Calculated properties

Within r2SCAN, a neutral Ir vacancy in MgSc4Ir2Cu (space group R-3m) (32-atom cell) is found to have a mean density of states in a window of roughly ±0.4 eV centred on E_F of 0.644 states/eV per atom.
A S substitutional on O in Li8NbO6 (space group R-3) (4.17% S substitution) was studied in rMS-RPBEl (remark: doubtful: a missing or small moment may come from starting with too little spin, or none), where its mean density of states in a window of roughly ±0.4 eV centred on E_F equals 0.348 states/eV per atom.
Within r2SCAN+SOC, SrAu2In (space group R-3m) is found to have a mean density of states in a window of roughly ±0.4 eV centred on E_F of 0.439 states/eV per atom.
A Sn substitutional on Co in L12 TaCo3 (substitution level 1/24) was studied in r2SCAN, where its mean density of states in a window of roughly ±0.4 eV centred on E_F equals 0.749 states/eV per atom.
An In substitutional on Zn in SrPtZn (space group P-6m2) (substitution level 1/8) was studied in r2SCAN+rVV10, where its mean density of states in a window of roughly ±0.4 eV centred on E_F equals 0.399 states/eV per atom.
Within vdW-DF3-opt2, Ti2Te3 (space group R-3) is found to have a mean density of states in a window of roughly ±0.4 eV centred on E_F of 0.800 states/eV per atom.
NbMoAl2 (space group P4mm) was studied in r2SCAN+SOC, where its mean density of states in a window of roughly ±0.4 eV centred on E_F equals 0.650 states/eV per atom and its mixing enthalpy with respect to P4/nmm MoAl and P4/nmm NbAl equals -1.419 meV/atom.
An Ag substitutional on Ni in MgNiAu6 (space group P4/mmm) (substitution level 1/4) was studied in HSE06, where its mean density of states in a window of roughly ±0.4 eV centred on E_F equals 0.288 states/eV per atom.
Within WC, Mg4Sc3Ag (space group P4/mmm) is found to have a mean density of states in a window of roughly ±0.4 eV centred on E_F of 0.879 states/eV per atom.
S substituting for N in Ti3FeN (space group Cmcm) (1 in 6) was studied in WC, where its mean density of states in a window of roughly ±0.4 eV centred on E_F equals 0.727 states/eV per atom.
Ag substituting for In in Hf6RuIn2 (space group P-62m) (1 in 6) was studied in r2SCAN+SOC, where its mean density of states in a window of roughly ±0.4 eV centred on E_F equals 0.991 states/eV per atom.
HfTi2MoN4 (space group P2/m) was studied in r2SCAN, where its mean density of states in a window of roughly ±0.4 eV centred on E_F equals 0.446 states/eV per atom.
A neutral Nb-on-Ta antisite in TaNb2W3C3 (space group P3m1) (36-atom supercell) was studied in SG4, where its mean density of states in a window of roughly ±0.4 eV centred on E_F equals 0.365 states/eV per atom.
A Si substitutional on Ga (12-fold site) in YCu4Ga6 (space group P-6m2) (16.7% Si substitution) was studied in vdW-DF-cx, where its mean density of states in a window of roughly ±0.4 eV centred on E_F equals 0.300 states/eV per atom.
BaAg3Te3 (space group R-3) was studied in vdW-DF3-opt2, where its mean density of states in a window of roughly ±0.4 eV centred on E_F equals 0.599 states/eV per atom.
Within LDA, a Zn substitutional on Al in AuAl (space group Pnma) (25% Zn substitution) is found to have a mean density of states in a window of roughly ±0.4 eV centred on E_F of 0.234 states/eV per atom.